Calculated properties

reduced-density amorphous InGaZnO4 (ρ = 5.24 g cm⁻³), In atom (bonded to 5 O; 3.09 Å from the defect) at an O vacancy (charge 0; the missing O was bonded to 1 In, 1 Ga and 1 Zn; nearest metals Zn at 1.6 Å, Ga at 1.8 Å, In at 2.5 Å, Zn at 2.6 Å and In at 3.1 Å) by LAK on r2SCAN geometries (remark: such values missed their lab check, which had only other elements; a learned potential made the glass; the sign means little, as η is near 1) -> quadrupole coupling constant C_Q of ¹¹⁵In -157 MHz